Computed values

tungsten(VI) oxide (space group Cmcm), +1.2% uniaxial strain along [001] by r2SCAN meta-GGA (remark: doubtful) → hole effective mass (harmonic mean over directions) 1.607 m_e
nickel germanate (space group Fd-3m), +1.6% biaxial strain in the (001) plane by DFT (PBEsol) → hole effective mass (harmonic mean over directions) 1.587 m_e, largest on-site spin moment 1.540 μ_B, ΔE vs. the undeformed cell 4.323 meV/atom, mean in-plane stress σ∥ (positive = tensile) 4.471 GPa; vs lab value: unstrained Ni2GeO4 (cubic, Fd-3m): ordered moment = 2.2 μB (for Ni, 4.2 K)
cubic perovskite yttrium orthoaluminate (space group Pm-3m) by PW91 → hole effective mass (harmonic mean over directions) 0.756 m_e
S4 Se2 Sn3 (space group P3m1) by rev-vdW-DF2 → hole effective mass (harmonic mean over directions) 0.642 m_e
Ge2 O6 Sn1 Ti1 (space group P4/mmm) by AM05+U (remark: doubtful) → hole effective mass (harmonic mean over directions) 1.415 m_e
ordered In0.5Al0.5As0.5P0.5 (space group Pmm2), on the lattice of InGaAsP by DFT (PBE) → hole effective mass (harmonic mean over directions) 0.159 m_e
La2 Lu1 O6 Y1 (space group Pm) by r2SCAN meta-GGA (remark: doubtful) → hole effective mass (harmonic mean over directions) 2.371 m_e
ordered In0.5Ga0.5S, two-dimensional (2D) nanosheet by DFT (PBEsol) (remark: doubtful) → hole effective mass (harmonic mean over directions) 4.849 m_e
Ge1 Mg1 O2 (space group P4mm) by DFT-LDA (remark: doubtful) → hole effective mass (harmonic mean over directions) 3.047 m_e
ZnAl2S4 (space group Fd-3m), +1.6% uniaxial strain along [110] by DFT (PBE) → hole effective mass (harmonic mean over directions) 0.632 m_e, ΔE vs. the undeformed cell 1.626 meV/atom, stress along the uniaxial loading direction (positive for tension) 1.863 GPa
Al1 Ga2 In3 P6 (space group P31m), -1% biaxial strain in the (0001) plane by optB86b-vdW → hole effective mass (harmonic mean over directions) 0.252 m_e
Hf1 S1 Se1, two-dimensional (2D) nanosheet by GLLB-SC → hole effective mass (harmonic mean over directions) 0.256 m_e
Ca1 Cu1 O12 V4 (space group P-1), -0.75% biaxial strain in the (001) plane by DFT (PBE) (remark: doubtful) → hole effective mass (harmonic mean over directions) 3.944 m_e
Ga1 In1 O3 (space group R32), +2% biaxial strain in the (0001) plane by DFT (PBEsol) (remark: doubtful) → hole effective mass (harmonic mean over directions) 2.507 m_e
SnSi3Ge4 (space group P-4m2), +1.6% uniaxial strain along [001], other dimensions held by GFN1-xTB (tight binding) (remark: doubtful: the gap is so narrow that the bands may be inverted) → hole effective mass (harmonic mean over directions) 0.119 m_e
ZrTi3O8 (space group Cm), +1.6% biaxial strain in the (100) plane by GFN1-xTB (tight binding) (remark: doubtful) → hole effective mass (harmonic mean over directions) 3.635 m_e
SiC (space group P63/mmc) by rev-vdW-DF2 → hole effective mass (harmonic mean over directions) 0.530 m_e; vs lab value: SiC (phase not stated): hole mass = 1 m_e
Ga1 N2 Y1 (space group Pmc21) by SCAN → hole effective mass (harmonic mean over directions) 1.239 m_e
In1 N4 Sc2 Y1 (space group R3m), -1.2% biaxial strain in the (0001) plane by DFT-LDA → hole effective mass (harmonic mean over directions) 0.401 m_e
Al2 B1 N6 Y3 (space group P3m1) by rSCAN → hole effective mass (harmonic mean over directions) 2.090 m_e
h-BN (space group P63/mmc), -2.4% biaxial strain in the (0001) plane by rev-vdW-DF2 (remark: doubtful) → hole effective mass (harmonic mean over directions) 0.907 m_e
zinc silicon nitride (space group R-3m), +5.4% shear strain between [0001] and [11-20] by GLLB-SC → hole effective mass (harmonic mean over directions) 0.733 m_e
zinc-blende aluminum antimonide, +1% uniaxial strain along [111] by DFT (PBEsol) → hole effective mass (harmonic mean over directions) 0.172 m_e, ΔE vs. the undeformed cell 0.802 meV/atom, stress along the uniaxial loading direction (positive for tension) 0.895 GPa; vs lab value: unstrained AlSb (F-43m): hole mass = 0.4 m_e
Ge1 N8 Si4 Zr1 (space group R3m) by DFT (PBE) → hole effective mass (harmonic mean over directions) 0.710 m_e
ordered InSe0.5S0.5 (space group P-6m2) by PBE+D3(BJ) → hole effective mass (harmonic mean over directions) 0.179 m_e, shear modulus (VRH average) 15.08 GPa, Hill-averaged Young's modulus 38.44 GPa, elastic modulus C11 68.02 GPa, elastic modulus C12 22.92 GPa
Cd2 O6 Sn1 Ti1 (space group R3), +1% biaxial strain in the (0001) plane by DFT (PBEsol) (remark: doubtful) → hole effective mass (harmonic mean over directions) 1.362 m_e
SnSi6C7 (space group R3m), +3% uniaxial strain along [11-20], other dimensions held by GFN1-xTB (tight binding) → hole effective mass (harmonic mean over directions) 2.093 m_e
ordered Ba2Hf0.5Zr0.5PbO6 (space group P4/mmm) by DFT (PBE) (remark: doubtful: the gap is so narrow that the bands may be inverted) → hole effective mass (harmonic mean over directions) 1.644 m_e
Ba1 O6 Pb1 Zr2 (space group Pmm2), -1.5% biaxial strain in the (100) plane by DFT (PBEsol) (remark: doubtful) → hole effective mass (harmonic mean over directions) 1.659 m_e
Ge1 Hf1 O8 Si1 Sn1 (space group Imm2) by DFT (PBE) → hole effective mass (harmonic mean over directions) 1.564 m_e
ordered Mg0.375Zn0.625O (space group P3m1), +3% uniaxial strain along [1-100] by DFT (PBE) → hole effective mass (harmonic mean over directions) 0.859 m_e, ΔE vs. the undeformed cell 4.036 meV/atom, stress along the uniaxial loading direction (positive for tension) 3.410 GPa
half-Heusler TiNiGe (space group F-43m) by r2SCAN meta-GGA → hole effective mass (harmonic mean over directions) 0.800 m_e, shear modulus (VRH average) 94.38 GPa, Hill-averaged Young's modulus 237.2 GPa, elastic modulus C11 271.2 GPa, elastic modulus C12 108.0 GPa